formula  system  functional  remark  result
pristine TiN(100)  N atom (bonded to 2 C and Sn, and to Ti of the surface) of intact adsorbed Sn(NMe2)4, coverage 0.86 per nm²  RPBE ΔSCF on r²SCAN+rVV10 geometries  its lab check passed, but had no case like this; at best metastable, as a reacted form is lower  N 1s binding energy (referenced to the Fermi level, calibrated to one measured line) 399.61 eV; N 1s BE shift from the substrate signal 2.39 eV
TaN(100) (cubic, clean, distorted)  N atom (bonded to 2 C and Zr, and to Ta of the surface; N-C 1.47 Å, N-Zr 2.40 Å, N-surface Ta 2.31 Å; one of 2 alike) of intact adsorbed ZrCp(NMe2)3, coverage 0.65 per nm²  PBEsol ΔSCF on r²SCAN+rVV10 geometries  its lab check passed, but had no case like this; the thin slab distorts; the surface is metastable, as it has a lower form; the slab is probably too thin, so it may be 0.4 eV off  N 1s binding energy (referenced to the Fermi level, calibrated to one measured line) 399.15 eV; N 1s BE shift from the substrate signal 0.52 eV
clean Cu(111) surface  N atom (in a molecule with no bond to the surface; bonded to H and 2 C) of intact adsorbed pyrrole, coverage 1.14 per nm²  RPBE ΔSCF on r²SCAN+rVV10 geometries  its lab check passed, but had no case like this; a charge-transfer final state, so the main line may lie higher  N 1s binding energy (referenced to the Fermi level, calibrated to one measured line) 400.44 eV
hydroxylated m-HfO2(-111) with terminal and bridging OH coverages of 2.3 and 2.3 nm⁻²  N atom (bonded to 2 H and C, and to Hf of the surface; donating an H bond to O) of intact adsorbed MeNH2, coverage 0.76 per nm²  HSE06 ΔSCF on r²SCAN+rVV10 geometries  its lab check passed, but had no case like this  binding energy Eb of the nitrogen 1s level with respect to the vacuum level of the surface without adsorbates (calibrated to one measured line) 404.76 eV
clean β-Si3N4(0001) slab  surface N atom (bonded to 3 Si; 0.4 Å below the adsorbate-free surface's top heavy atom; N-Si 1.72 to 1.87 Å) beside reacted MoF6 (split into F3Mo (on N) and 3 × F (on Si)), coverage 0.67 per nm²  PBEsol ΔSCF on r²SCAN+rVV10 geometries  its lab check passed, but had no case like this; the surface is metastable, as it has a lower form; other products may be lower  binding energy Eb of the nitrogen 1s level with respect to the vacuum level of the surface without adsorbates (calibrated to one measured line) 402.72 eV; N 1s BE shift from the substrate signal -0.09 eV
Al2O3 (amorphous, 7.2 surface OH per nm²)  N atom (in C16H41N4Ta; bonded to H, 2 C and Ta) of reacted Ta(NtBu)(NEt2)3 (turned into C16H41N4Ta (with H2 from the slab, on O)), coverage 0.45 per nm²  PBEsol ΔSCF on r²SCAN+rVV10 geometries  its lab check passed, but had no case like this; one small patch, and a learned potential made the glass; the surface is metastable, as it has a lower form; other products may be lower  binding energy Eb of the nitrogen 1s level with respect to the vacuum level of the surface without adsorbates (calibrated to one measured line) 404.97 eV